Task: estimate the rev-vdW-DF2 result for the hafnium tin sulfide HfSnS4 (#12).
Answer: crystallographic density D_x 5.178 g/cm³, average nearest-neighbor distance 2.558 Å, cell parameter a 13.23 Å, lattice parameter b 3.640 Å, cell parameter along the c axis 6.394 Å and lattice angle β of the conventional cell 117.7 deg

Q: What does AM05 give for the tantalum tungsten titanium carbide Ta2W2TiC5 (#139)?
A: The DOS near E_F (about ±0.2 eV) is 0.376 states/eV per atom.